HSEsol run on trigonal FeNiTe (P-3m1, No. 164), 2D sheet, 2-layer slab finished: magnetic moment = 1.20 μB per atom
r²SCAN run on TiW2 (I4/mmm) finished: volume = 15.9 Å^3/atom
BLYP run on rhombohedral Na₂CdMnCl₆ (R3, No. 146), neutral native Mn interstitial (Mnᵢ), 30-atom supercell, referenced to the pure elements (remark: doubtful: it includes the strain energy of another functional's geometry) finished: defect formation enthalpy ΔHf = 2.19 eV
BEEF-vdW run on orthorhombic Ta₅Ga₂Si (Fmmm, No. 69) finished: DOS near EF (about ±0.4 eV) = 0.422 states/eV per atom
optB88-vdW run on TaW₆, (10-10)-oriented slab, approx. thickness: 10 Å, orientation: {541} (parent cubic basis) finished: vacuum work function = 4.74 eV
GGA-PBEsol run on Ta₃V₂C₅, (100)-oriented slab, ≈9-Å-thick layer, film plane {211} in the underlying cubic frame, outermost Ta exchanged for W finished: DOS near EF (about ±0.2 eV) = 0.441 states/eV per atom
HSE06 run on cubic CaSiO₃ perovskite, Pd replacing Ca (PdCa), 12.5% Pd-doped finished: total spin magnetic moment of the cell = 2 μ_B, largest on-site spin moment = 1.532 μ_B
LDA run on rhombohedral ordered PbSnSe₀.₅Te₁.₅(10-10) slab (R-3m, No. 166), 6.4 Å thick finished: valence band maximum below the vacuum level = 4.78 eV
GGA-PBEsol run on Ca4Pt2Pd (R-3m) finished: c33 = 87.58 GPa, c44 = 30.27 GPa, νH = 0.305, polycrystalline longitudinal elastic wave velocity vl = 3.729 km s⁻¹, aggregate shear-wave velocity VS = 1.976 km s⁻¹, Debye temperature (elastic) = 230.4 K
rev-vdW-DF2 run on triclinic Cd₄P₇Te (P1, No. 1), intermediate defect pair (remark: doubtful: it includes the strain energy of another functional's geometry) finished: pair binding energy (negative = bound) = -0.703 eV
r²SCAN run on hexagonal V₂WB₆ (P6/mmm, No. 191), neutral missing vanadium atom (Va_V), supercell of 27 atoms finished: average outward relaxation of the first-neighbor shell around the defect = -0.044 Å, maximum change in position of a host atom = 0.060 Å
GGA-PBEsol run on monoclinic V₅Al (C2/m, No. 12), Ti replacing vanadium (Ti_V) (site 2 of 3), substituted fraction x = 1/20 finished: substitution energy = 0.07 eV
r²SCAN run on CaMgLa2 (P4mm), neutral Ca-on-Mg antisite, 32-atom cell finished: DOS near EF (about ±0.4 eV) = 1.151 states/eV per atom
HSE06 run on tetragonal Hf₂RuRh(110) slab (P4/mmm, No. 123), 9.1 Å thick finished: theoretical bandgap energy = 0.00 eV
r2SCAN+SOC run on rhombohedral YAu₄Zn₃ (R-3m, No. 166) finished: DOS near EF (about ±0.4 eV) = 0.354 states/eV per atom
HSE06 run on tetragonal Ba₂AgIn₇ (P-4m2, No. 115) finished: DOS near EF (about ±0.4 eV) = 0.325 states/eV per atom